DFT results

When Al2AsSb in P3m1 is calculated with GGA-PBEsol, the average volume per atom is 26 Å³/atom.

We ran WC on CuAuSb in P4/nmm and found that its D(E) averaged from about 0.4 eV below to about 0.4 eV above EF is 0.361 states/eV per atom.

We ran LAK on Pb4GeSn3 in P2 (+1% uniaxial strain along [001]) and found that its D(E) averaged from about 0.2 eV below to about 0.2 eV above EF is 0.141 states/eV per atom.

We ran PET-OMat-S (machine-learned potential) on Mg2SeTe in R3m and found that its incompressibility is 39 GPa.

When Y2InN3 in Immm is calculated with MS2 (remark: doubtful), the hole conductivity effective mass (directional harmonic mean) is 0.616 m₀.

We ran GGA-PBE on WN2 in P63/mmc (+2.4% uniaxial strain along [0001]) and found that its strain-induced change in total energy is 14.33 meV per atom and its axial stress under uniaxial loading (tensile positive) is 19.92 GPa.

When GaAlAs2 in P3m1 is calculated with PBEsol0, the calculated minimum direct band gap is 1.998 eV.

When CuPtNiGa in F-43m is calculated with MACE-MPA-0 (machine-learned potential), the lowest zone-centre optic mode frequency (negative when imaginary) is 124.1 cm-1.

We ran GGA-PBE on a free-standing 2D crystal of In3Se2S and found that its unit-cell parameter a is 4.030 Å, its unit cell dimension b is 20.91 Å, its average distance from each atom to its closest neighbor is 2.617 Å and its geometric thickness (center to center of the outermost atoms) is 5.476 Å.

We ran GGA-PBEsol on SbScAl2O6 in R3 and found that its average volume per atom is 10 Å³/atom.

We ran PET-OMat-S (machine-learned potential) on Ga3AlAs3Sb in Cm (-0.8% uniaxial strain along [001]) and found that its strain-induced change in total energy is 0.512 meV per atom and its axial stress under uniaxial loading (tensile positive) is -0.781 GPa.

When a free-standing 2D crystal of TiSnS4 (+1.2% biaxial strain in its plane) is calculated with GGA-PBEsol, the strain-induced change in total energy is 2.108 meV per atom and the avg. in-plane σ2D (tension > 0) is 0.998 N/m.